rhombohedral Hg2Cd3STe4 (space group No. 160) by DFT-PBEsol → wavenumber of the lowest-lying optical phonon at the Brillouin zone centre (negative if imaginary) 16.39 cm⁻¹